At the DFT (LDA) level, Sb2OSSe in #12 shows a calculated energy gap of 0.85 eV.
According to DFT-HSE06, Sc2Co3Al(10-10) in #194 (film thickness 4.3 Å) has a calculated energy gap of 0.00 eV.
At the DFT-HSE06 level, orthorhombic GdVO3(001) (film thickness 7.9 Å) (remark: not the ground state; doubtful) shows a calculated energy gap of 2.12 eV.
At the GW (G0W0 from PBEsol) level, Au2SiO3 in Cc shows a calculated energy gap of 2.21 eV.
At the DFT-PBEsol level, CaPdAlSi2(100) in #119 (film thickness 6.1 Å) shows a calculated energy gap of 0.00 eV.
At the DFT-r2SCAN level, AgCu2Al in #99 shows a calculated energy gap of 0.00 eV.
In the lab, bulk Ta2Ni (C16, I4/mcm) shows a band gap of 0 eV (a metal, no gap). According to DFT-r2SCAN, CuAl2-type Ta2Ni(100) in #140 (film thickness 9.2 Å) has a calculated energy gap of 0.00 eV.
According to M06-SX, H2AlCl5 in P1 has a calculated energy gap of 6.99 eV.
According to DFT-HSE06, Ba4N2HBr(11-20) in #166 (film thickness 8.0 Å) has a calculated energy gap of 1.61 eV.
According to DFT-HSE06, Ca2BiSb in #160 has a calculated energy gap of 0.00 eV.
At the DFT-HSE06 level, Sr2AuP in #160 shows a calculated energy gap of 1.06 eV.
According to HISS, Sn2CdTe3 in #69 has a calculated energy gap of 0.00 eV.
According to DFT-r2SCAN, WPtAu(100) in #129 (film thickness 6.9 Å) has a calculated energy gap of 0.00 eV.
According to DFT-HSE06, KLuO2(11-20) in #166 (film thickness 8.4 Å) has a calculated energy gap of 3.22 eV.
At the DFT-r2SCAN level, Pt7Ni2 in #162 shows a calculated energy gap of 0.00 eV.
According to DFT-r2SCAN, the (110) surface of Pt3Cu in P4/mmm (7.7 Å film) has a calculated energy gap of 0.00 eV.
According to DFT-HSE06, the (010) surface of La2CoMnO6 in P21/c (5.4 Å film) has a calculated energy gap of 2.05 eV.
According to DFT-HSE06, Ni5Ga6 in #71 has a calculated energy gap of 0.00 eV.
At the DFT-PBEsol level, ScMnFeCoC in #47 shows a calculated energy gap of 0.00 eV.
As measured, bulk HfO2 (monoclinic, P21/c) has a band gap of 5.7 eV. At the DFT (LDA) level, t-hafnium(IV) oxide(101) (film thickness 8.8 Å) shows a calculated energy gap of 4.05 eV.
According to HISS, CoS2Cl2(001) in #12 (film thickness 20.9 Å) (remark: doubtful: a missing or small moment may come from starting with too little spin, or none) has a calculated energy gap of 0.00 eV.
According to DFT-PBEsol, Ga2Al3P4As(010) in #44 (film thickness 3.9 Å) has a calculated energy gap of 1.91 eV.
At the DFT-HSE06 level, Ag8Zn2Ga(110) in #12 (film thickness 7.8 Å) shows a calculated energy gap of 0.00 eV.
According to DFT-HSE06, TiCu2(100) in #63 (film thickness 3.9 Å) has a calculated energy gap of 0.00 eV.